Calculated properties

| crystal | space group | case | theory | remark | result |
|---|---|---|---|---|---|
| Fe2Ge | P-62m, #189 | Al at the Fe position (12-fold site), 1 in 18 | DFT (r2SCAN) | doubtful: the cells may differ in a second way, such as a distortion that only some of them made, so their differences needn't come from the stated change | energy of substitution 0.77 eV |
| Zr2ZnIn | Pmmm | (110) surface, 7.4 Å film | vdW-DF2 | - | work function Φ 4.35 eV |
| potassium tribromide | P-1, #2 | (001) face, 7.0 Å film | WC | - | computed energy gap 2.07 eV |
| Ir3Rh | - | slab model of the (111) surface, about 9 Å thick | DFT-PBEsol | - | work function Φ 5.52 eV |
| Hf3Au2CuAl3 | P-62m, #189 | (10-10) face, 17.5 Å film | hybrid DFT (HSE06) | - | N(E) within ~0.2 eV of EF 0.359 states/eV per atom |
| Sn3Ge11 | R3m, #160 | neutral vacancy on the Ge sublattice (site 7 of 11), 42-atom cell | DFT (r2SCAN) | - | N(E) within ~0.4 eV of EF 0.171 states/eV per atom |
| Li2CdSiTeSe3 | Cm | - | DFT-PBEsol | - | mean atomic volume 24.8 Å3/atom |
| SrCaTi2O6 | I-42m, #121 | (100) face, 8.1 Å film | hybrid DFT (HSE06) | - | ionization potential (IP) 7.12 eV |
| NbWMo2C2 | P2_1, #4 | - | vdW-DF-C09 | - | N(E) within ~0.4 eV of EF 0.504 states/eV per atom |
| Sc5AsSe5 | C2/m, #12 | (100) face, 11.4 Å film | DFT (LDA) | - | work function Φ 3.71 eV |
| Ta2Mo | P-3m1, #164 | Nb at the Ta position (next to 6 Mo and 2 Ta), 1 in 24 | DFT-PBEsol | - | N(E) within ~0.4 eV of EF 0.958 states/eV per atom |
| Sr2CaPt6PdB2 | C2/m, #12 | - | DFT-PBEsol | - | N(E) within ~0.4 eV of EF 0.242 states/eV per atom |